Q: What does r2SCAN+rVV10 give for RbTl4Cl5 in Cmcm?
A: The volume is 29.8 A^3/atom.

Q: What does DFT-r2SCAN give for Zr3Os in Cmcm?
A: The volume is 21.2 A^3/atom.